transition state 4 for HF-mediated Si-O bond scission in SiF₃-OSiH₃, a cluster model of SiO₂, in aqueous solution, 6 further explicit waters, etchant at 1 mol/L, associative path; at this point: Si-O breaks and H transfer | ωB97M-V/SMD//B3LYP-D4 | WBI of the Si–O bond to the leaving group: 0.06 | IAO net charge q(Si) of the central atom: 2.03 e | net atomic charge of the leaving O from IAO population analysis: -0.91 e
second intermediate in the aqueous cleavage of the Si-O bond of Si(CF3)(OH)2-OSiH3 (a cluster model of a low-k film or a silane's monolayer) by HF, 3 further explicit waters, etchant at 1 mol/L, associative path; at this point: adduct | ωB97M-V/SMD//B3LYP-D4 | WBI of the Si–O bond to the leaving group: 0.41 | IAO net charge q(Si) of the central atom: 1.79 e | net atomic charge of the leaving O from IAO population analysis: -0.87 e | Wiberg bond order of the new Si–F bond: 0.51
fifth transition state in the aqueous cleavage of the Si-O bond of Si(OSiH3)F2-OSiH3 (a cluster model of SiO2) by OH⁻, 6 further explicit waters, etchant at 1 mol/L, associative path; at this point: Si-O breaks | ωB97M-V/SMD//B3LYP-D4 | WBI of the Si–O bond to the leaving group: 0.18 | IAO net charge q(Si) of the central atom: 1.91 e | net atomic charge of the leaving O from IAO population analysis: -0.87 e
the second transition state in the aqueous cleavage of the Si-O bond of Si(OSiH3)F2-OSiH3 (a cluster model of SiO2) by HF2⁻, no further explicit waters, etchant at 1 mol/L, associative path; at this point: Si-F forms and H transfer | ωB97M-V/SMD//B3LYP-D4 | WBI of the Si–O bond to the leaving group: 0.65 | IAO net charge q(Si) of the central atom: 1.98 e | net atomic charge of the leaving O from IAO population analysis: -1.03 e | Wiberg index for the partially formed Si-F bond: 0.21
the first transition state in the aqueous cleavage of the Si-O bond of Si(C(CH3)3)(OH)2-OSiH3 (a cluster model of a low-k film or a silane's monolayer) by water, 3 further explicit waters, in pure water, associative path; at this point: Si-O forms and 2 H transfers | ωB97M-V/SMD//B3LYP-D4 | WBI of the Si–O bond to the leaving group: 0.55 | IAO net charge q(Si) of the central atom: 1.73 e | net atomic charge of the leaving O from IAO population analysis: -1.04 e | Wiberg index for the partially formed Si-O bond: 0.49
the second transition state in the aqueous cleavage of the Si-O bond of Si(CH2CH2CF3)(OH)2-OSiH3 (a cluster model of a low-k film or a silane's monolayer) by H3PO4, 3 further explicit waters, etchant at 1 mol/L, associative path; at this point: Si-O breaks | ωB97M-V/SMD//B3LYP-D4 | WBI of the Si–O bond to the leaving group: 0.22 | IAO net charge q(Si) of the central atom: 1.80 e | net atomic charge of the leaving O from IAO population analysis: -0.86 e
second intermediate in the aqueous cleavage of the Si-O bond of Si(OSi(OH)3)2(OH)-OSi(OH)3 (a cluster model of SiO2) by water (helped by H3PO4), 3 further explicit waters, etchant at 1 mol/L, associative path; at this point: adduct | ωB97M-V/SMD//B3LYP-D4 | WBI of the Si–O bond to the leaving group: 0.41 | IAO net charge q(Si) of the central atom: 1.91 e | net atomic charge of the leaving O from IAO population analysis: -0.85 e
second intermediate in the aqueous cleavage of the Si-O bond of Si(CH3)2(OH)-OSi(OH)3 (a cluster model of a low-k organosilicate) by H2PO4⁻, 3 further explicit waters, etchant at 1 mol/L, associative path; at this point: adduct | ωB97M-V/SMD//B3LYP-D4 | WBI of the Si–O bond to the leaving group: 0.65 | IAO net charge q(Si) of the central atom: 1.66 e | net atomic charge of the leaving O from IAO population analysis: -0.99 e
TS3 of the acid hydrolysis of the Si-O bond in Si(OH)F₂-OSiH₃ (a SiO₂ cluster model) with H₃O⁺ in water, 2 further explicit waters, etchant at 1 mol/L, associative path; at this point: H transfer | ωB97M-V/SMD//B3LYP-D4 | WBI of the Si–O bond to the leaving group: 0.44 | IAO net charge q(Si) of the central atom: 2.01 e | net atomic charge of the leaving O from IAO population analysis: -0.86 e
the second transition state in the aqueous cleavage of the Si-O bond of Si(CH3)(OH)2-OSiH3 (a cluster model of a low-k organosilicate) by water, 6 further explicit waters, in pure water, associative path; at this point: Si-O breaks | ωB97M-V/SMD//B3LYP-D4 | WBI of the Si–O bond to the leaving group: 0.23 | IAO net charge q(Si) of the central atom: 1.79 e | net atomic charge of the leaving O from IAO population analysis: -1.04 e
intermediate in the aqueous cleavage of the Si-O bond of Si(CH3)2-O in the ring Si(CH3)2O(SiH2O)2 (a cluster model of a low-k organosilicate) by HF2⁻, 3 further explicit waters, etchant at 1 mol/L, associative path; at this point: adduct | ωB97M-V/SMD//B3LYP-D4 | WBI of the Si–O bond to the leaving group: 0.64 | IAO net charge q(Si) of the central atom: 1.67 e | net atomic charge of the leaving O from IAO population analysis: -0.98 e | Wiberg bond order of the new Si–F bond: 0.33
the intermediate in the aqueous cleavage of the Si-O bond of Si(CH3)(OH)2-OSi(OH)3 (a cluster model of a low-k organosilicate) by HF with H3PO4, 3 further explicit waters, etchant at 1 mol/L, its parts already together, associative path; at this point: adduct | ωB97M-V/SMD//B3LYP-D4 | WBI of the Si–O bond to the leaving group: 0.48 | IAO net charge q(Si) of the central atom: 1.83 e | net atomic charge of the leaving O from IAO population analysis: -1.01 e | Wiberg bond order of the new Si–F bond: 0.47